Simulation summary

Formula  Symmetry  Case  expt.  Theory  Remark  Result
ordered Ge$_{0.3}$Si$_{0.7}$  #160  under biaxial strain of +0.75% in the (0001) plane  -  HSE06  -  calculated direct band gap 1.655 eV; elastic strain energy 1.586 meV per atom; avg. in-plane stress (+ = tension) 1.603 GPa
LaAlWO6  P312  -  -  PBEsol  -  lowest ω$_{opt}$(Γ) (< 0 if imaginary) 101.7 cm-1; direction-averaged optical dielectric constant 4.523; direction-averaged n(0) 2.127; double refraction (n$_{e}$ − n$_{o}$) -0.044
tetradymite (Bi$_{2}$Te$_{2}$S)  -  sheared by +3.6% between the [11$\bar{2}$0] and [0001] axes  -  BEEF-vdW  without LO-TO splitting  highest phonon wavenumber at q = 0 (without LO–TO splitting) 191 cm-1
Mo2SiGe3  Cm  -  -  HSE06  doubtful: the average over energy may be far from the value at the Fermi level itself, and can even change the other way  electronic DOS in a window of about ±0.2 eV centered on the Fermi energy 0.061 states/eV per atom
Al$_{3}$BN$_{3}$P  #156  -  -  optB88-vdW  -  calculated direct band gap 1.638 eV
strontium oxide  #194  initial structure: P63/mmc  SrO (NaCl type, Fm-3m): smallest direct gap = 5.79 eV (single crystal, 2 K, direct gap at X point)  WC  -  calculated direct band gap 2.658 eV
ordered Cd$_{0.75}$Zn$_{0.25}$Te  #121  -  -  PBEsol  without LO-TO splitting  highest phonon wavenumber at q = 0 (without LO–TO splitting) 174 cm-1
Hg$_{3}$BeSe$_{2}$Te$_{2}$  #160  -  -  optPBE-vdW  -  formation energy per atom -0.1 eV/atom
HfZr4S3Se7  P3m1  +3% uniaxial strain along [11-20], other dimensions held  -  r2SCAN+D3(BJ)  -  lowest ω$_{opt}$(Γ) (< 0 if imaginary) 12.34 cm-1
Pd$_{2}$CdCu$_{3}$  #123  -  -  PET-OMat-S (machine-learned potential)  -  lowest ω$_{opt}$(Γ) (< 0 if imaginary) 92.59 cm-1
Cr$_{2}$Rh  #227  -  -  r2SCAN  -  electronic DOS in a window of about ±0.2 eV centered on the Fermi energy 0.701 states/eV per atom; isotropic shear modulus μ (Hill approximation) 124.6 GPa; isotropic Young's modulus in the Voigt–Reuss–Hill (VRH) scheme 325.1 GPa; elastic stiffness c11 419.2 GPa; elastic stiffness c12 206.0 GPa; elastic stiffness c44 138.3 GPa
LiCuGa$_{2}$Se$_{4}$  #121  uniaxially strained by +1% along [100]  -  r2SCAN  -  elastic strain energy 0.306 meV per atom; uniaxial stress σ (positive in tension) 0.443 GPa
SrCa$_{5}$P$_{3}$At$_{3}$  #8  -  -  LAK  -  calculated direct band gap 2.538 eV
Ag$_{3}$Al$_{5}$  #25  -  -  PET-MAD-S 1.6 (machine-learned potential)  -  mean atomic volume 16 Å³/atom
Zn4SSe2Te  I-42m  -3% uniaxial strain along [001]  -  r2SCAN0+SOC  -  calculated direct band gap 3.229 eV; elastic strain energy 3.290 meV per atom; uniaxial stress σ (positive in tension) -1.453 GPa
Ba$_{2}$ZrPbO$_{6}$  #87  -  -  revPBE0  -  calculated E$_{gap}$ 4.4 eV
AlB2  P6/mmm  -  -  MACE-MPA-0 (machine-learned potential)  -  mean atomic volume 8 Å³/atom
InZn  C2/m  -  -  PBEsol  -  calculated E$_{gap}$ 0.0 eV
Rh$_{2}$CuAl$_{3}$  #65  -  -  r2SCAN  -  formation energy per atom -0.8 eV/atom
Hf$_{3}$SnO$_{8}$  #215  -  -  PET-OMAD-S (machine-learned potential)  -  polycrystalline longitudinal sound velocity 5.071 km s⁻¹; S-wave velocity of the polycrystalline material 1.597 km s⁻¹; θ$_{D}$ from elastic constants 244.1 K
Ti$_{2}$SiSb$_{3}$  #115  -  -  r2SCAN-L  -  formation energy per atom -0.3 eV/atom
RbCdClBr$_{2}$  #11  -  -  ωB97X  -  calculated direct band gap 8.867 eV
W$_{2}$RhNi  #25  -  -  LDA  -  electronic DOS in a window of about ±0.2 eV centered on the Fermi energy 0.674 states/eV per atom; average v$_{F}$ 4.342 10⁵ m/s
LuBS$_{3}$  #12  -  -  r2SCAN  without LO-TO splitting  highest phonon wavenumber at q = 0 (without LO–TO splitting) 684 cm-1